Crystal	Symmetry	Case	Functional	Result
SrCaAg2Sb2	P-3m1	121Sb Mössbauer spectrum	r2SCAN+rVV10	δ(Sb) relative to InSb 1.73 mm/s; e²qQ for Sb 5.34 mm/s; Vzz(Sb) -12.2 ×10²¹ V/m²; EFG asymmetry parameter η at the Sb site 0.00
monoclinic C2H9Ag2N2S3Sb	Pc	antimony-121 Mössbauer spectra	r2SCAN+rVV10	δ(Sb) relative to InSb -1.96 mm/s; e²qQ for Sb 11.16 mm/s; Vzz(Sb) -25.5 ×10²¹ V/m²; EFG asymmetry parameter η at the Sb site 0.15
full-Heusler Pd2MnSb	-	antimony-121 Mössbauer spectra	r2SCAN	δ(Sb) relative to InSb 1.29 mm/s; e²qQ for Sb 0.00 mm/s
hexagonal P1 Sb1 Ti1 Zr1	P63mc	antimony-121 Mössbauer spectra	r2SCAN	δ(Sb) relative to InSb 1.07 mm/s; e²qQ for Sb 2.97 mm/s; Vzz(Sb) -6.77 ×10²¹ V/m²; EFG asymmetry parameter η at the Sb site 0.00